DFT results

- methylated amorphous SiO2 with 2.8 × 10¹⁴ Si-CH3/cm² and 1.4 × 10¹⁴ OH/cm² (SiOCH model), TaCl5 adsorbed, 1.45 nm² cell, gas at 10 Pa: transition-state theory on rev-vdW-DF2//r2SCAN+rVV10 (remark: not checked against measurements; one patch of a glass that a learned potential made; the slab may have a lower form) log10(θ) at adsorption-desorption equilibrium for the intact molecule, 250 °C, reactions ignored -6.8